When GeSi12C (R3m) is calculated with r2SCAN meta-GGA, the DOS within ~0.4 eV of EF is 0.042 states/eV per atom.

We ran WC on cubic SnCo7 (Fm-3m) (in the Pd7Sn lattice) and found that its total magnetic moment per atom is 1.5 μB/atom.